Computed values

Crystal; Symmetry; Method; Formation energy [eV/atom]
lanthanum actinium gallium nitride (LaAcGaN₃); C2/c; r2SCAN+rVV10; -1.28
Zn3RhSe4; P-43m; r2SCAN; -0.55